* Al3Ni5 (space group Cmmm), nickel-site vacancy (V_Ni), site multiplicity 2, site symmetry mmm, a < b: RPBE + dilute-defect thermodynamics with r2SCAN vibrations (remark: the same calculation in r2SCAN missed its lab check on diffusion in compounds) log10 ceq (per lattice site) at 400 °C, stoichiometric composition -9.8, log10 of the equilibrium defect concentration per lattice site at 400 °C with 0.2 at.% excess Al -9.3, log10 of the equilibrium defect concentration per lattice site at 400 °C with 0.2 at.% excess Ni -10.2
* methylated amorphous SiO2 (a model of SiOCH), with 2.8 Si-CH3 and 1.4 OH per nm², HfCl4 adsorbed on a full inhibitor layer of bis(dimethylamino)dimethylsilane (bound by SiMe2(NMe2)2 + H* → SiC4H12N* + C2H7N; 0.7 per nm²), 1.45 nm² cell, gas at 10 Pa: transition-state theory on HSE06-D3(BJ)//r2SCAN+rVV10 (remark: not checked against measurements; one patch of a glass that a learned potential made; the slab may have a lower form; with estimated vibrations) base-10 logarithm of the equilibrium fractional coverage of the intact adsorbate at 250 °C, without reactions -6.9
* InGaZnO4 in the amorphous phase, H atom (neighbours Ga at 1.62 Å (which has 5 O), In at 1.81 Å (4 O); nearest O at 2.25 and 2.32 Å) at an O vacancy holding one H (charge -1; as H on metal; the missing O was bonded to 3 In and 1 Ga; nearest metals In at 1.6 Å, In at 1.8 Å, In at 2.2 Å, Zn at 3.5 Å and Ga at 3.6 Å): HSE06 on r2SCAN geometries (remark: such values missed their lab check, which had only other elements; a learned potential made the glass; metals trap two of the electrons, and in HSE06 such forms are almost never as stable as charge +1) C_Q (e²qQ/h) of ²H 0.105 MHz, quadrupole asymmetry parameter η 0.14
* subsurface interstitial P under the Ni/Si-terminated NiSi(111) surface, axes b < a < c, 1.3 P atoms/nm², most stable site up to 2.15 Å deep: BEEF-vdW on rescaled rev-vdW-DF2 geometries (remark: the same calculation in rev-vdW-DF2 missed its lab check on pure metals; metastable, as a structure with a displaced host atom lies over 1 eV lower) ΔE_abs for PH3(g) → P(abs) + 3/2 H2(g) (negative if exothermic) 2.02 eV, ΔE vs. P(ads) 3.23 eV
* 4H-SiC (space group P6_3mc), carbon–hydrogen defect pair (C_Si–H_i), 4H phase, q = -1, Si lattice site with 4 Si–C distances of 1.88–1.89 Å: r²SCAN (remark: such values missed their lab check) C 1s initial-state CLS (binding-energy scale, perfect-crystal reference) of one atom at a distance of 0.6 Å from the defect centre 1.14 eV, initial-state C 1s core-level binding-energy shift relative to the perfect crystal, averaged over 3 atoms 1.8 Å from the defect center 0.24 eV, C 1s initial-state CLS (binding-energy scale, perfect-crystal reference) of one atom at a distance of 2.1 Å from the defect centre -1.99 eV, C 1s initial-state CLS (binding-energy scale, perfect-crystal reference) of one atom at a distance of 3.1 Å from the defect centre -0.46 eV, initial-state C 1s core-level binding-energy shift relative to the perfect crystal, averaged over 2 atoms 4.7 Å from the defect center -0.59 eV
* splitting of CHNH* into co-products CH* and NH* on the (0001) face of cobalt: rev-vdW-DF2 (remark: the saddle has no imaginary mode on a rigid slab) d(C–N) at the transition state for the bond being cleaved 1.95 angstrom, net Bader charge of the adsorbate at the transition state -0.97 e, zero-point energy correction to the forward activation energy -0.07 eV
* fourth intermediate in the aqueous cleavage of the Si-N bond of Si(NH2)3-NHCH3 (a cluster model of SiCN) by HF with H3O⁺, 3 further explicit waters, etchant at 1 mol/L, its parts already together, associative path; at this point: adduct: ωB97M-V/SMD//B3LYP-D4 WBI of the Si–N bond to the leaving group 0.44, IAO charge on the central Si atom 1.78 e, leaving-nitrogen IAO charge -0.60 e
* elementary step cyclo[C(CHCH2)CHCHCHCH]* → cyclo[C(CHCH)CHCHCHCH]* + H* on the Mo(110) surface: RPBE//rev-vdW-DF2 forward barrier Ea,fwd, referenced to the adsorbed reactant 0.76 eV
* a Si dangling bond (backed by two Si and one Ge) near the interface of HfO2/SiO2 on Si0.75Ge0.25(001) strained to Si, 0.4 Å into the Si0.75Ge0.25 from interface 1, the upper (001) face of Si0.75Ge0.25 against SiO2, total charge 0, reaction: Si• + H2 → Si-H + H: r2SCAN+rVV10 (remark: one path at one site in one model; the released atom ends up bonded, not free; the same calculation in HSE06 missed its lab check) initial-state energy relative to the isolated neutral dangling bond and gas-phase H2 -0.35 eV, ΔE_rxn (separated reactants → separated products) 1.18 eV
* amorphous InGaZnO_x (In/Ga/Zn molar ratio 2/1/1), O atom (bonded to 3 In and 1 Zn at 2.06 to 2.22 Å), defect-free, melt-quenched sample 7: LAK on r2SCAN geometries (remark: such values missed their lab check; a learned potential made the glass) oxygen-17 quadrupolar coupling C_Q 2.80 MHz
* HfO2 (amorphous, 6.7 surface OH per nm²), C atom (in CH3O3S; bonded to 3 H and S) of reacted MeSO3H (split into CH3O3S (on Hf) and H (on O)), coverage 0.84 × 10¹⁴ cm⁻²: HSE06 ΔSCF on r2SCAN+rVV10 geometries (remark: its lab check passed, but had no case like this; one small patch, and a learned potential made the glass; other products may be lower) C 1s core-electron binding energy (CEBE) from the adsorbate-free substrate's vacuum level on a scale anchored to one measured line 290.47 eV
* Ge-H bond breaking in GeH3-H (etch species: OH⁻, solvent: water), with 3 extra explicit water molecules and 1 M etchant, via an associative route: LC-ωPBE-D3(BJ)/SMD//B3LYP-D4 (remark: this method missed its lab check; the change with temperature is unreliable; rough, as its top isn't a saddle; ωB97M-V's barriers for Ge and SiGe are far above those from measured etch rates) log10 of the reaction rate per bond in 1/s from the Eyring equation at 80 °C with 1 M etchant -6.7
* H:Si(100)-(2×1) with one Si–H bond per dimer atom, ordered monolayer of the alkene C8H7F9 (Si-H* + R-CH=CH2 → Si-CH2CH2R*, R = 1H,1H,2H,2H-perfluorohexyl), surface density 2.26 molecules per nm², 2 in each cell: rev-vdW-DF2 (remark: this kind of calculation missed its lab check; such changes were mostly too negative) work function shift ΔΦ on coating (vacuum-level step, excluding band bending) 0.44 eV
* Mo(C6H6)2(ads) on bare α-phase MoO3(010), coverage 0.77 per nm², reacted: split into MoC6H6 (on O) and C6H6 (unbound), 6 Mo-C bonds opened: rev-vdW-DF2//r2SCAN+rVV10 (remark: not checked against measurements; electrons probably enter the slab's conduction band, so it's sensitive to the cell and method; other products may be lower) adsorption energy of the reacted state relative to the gas-phase molecule (negative if exothermic) -2.43 eV
* clean TiSi2(001) with the C54 structure, inhibitor layer of butanethiol (bound by BuSH → C4H9S* + H*), 1.57 nm² supercell: optB88-vdW//r2SCAN+rVV10 (remark: r2SCAN+rVV10 missed its lab check on layers' densities and losses; the slab has a lower form) coverage-dependent reaction energy per added molecule (0 to 0.6 molecules per nm²) -2.10 eV, coverage-dependent reaction energy per added molecule (0.6 to 1.3 molecules per nm²) -2.16 eV, coverage-dependent reaction energy per added molecule (1.3 to 1.9 molecules per nm²) -2.26 eV, coverage-dependent reaction energy per added molecule (1.9 to 2.6 molecules per nm²) -2.02 eV, coverage-dependent reaction energy per added molecule (2.6 to 3.2 molecules per nm²) -1.91 eV, coverage-dependent reaction energy per added molecule (3.2 to 3.8 molecules per nm²) -2.03 eV
* bare W(110), reaction Ta(NMe2)5 → Ta(NMe2)4* + NMe2* (Ta(NMe2)5 = pentakis(dimethylamido)tantalum) at a full inhibitor layer of aniline (bound by aniline → C6H6N* + ½ H2; 2.0 per nm²), less one molecule per cell,, 1.48 nm² cell, gas at 10 Pa: transition-state theory on r2SCAN+rVV10 (remark: not checked against measurements; a lower path may exist; a product has no bond to the surface, and might desorb; the product can fall back, so it assumes a further step that takes 1 s; with estimated vibrations) log10(net TOF / s⁻¹) at 150 °C, without competing reactions -3.0, log10(net TOF / s⁻¹) at 250 °C, without competing reactions -5.9, log10(net TOF / s⁻¹) at 350 °C, without competing reactions -7.8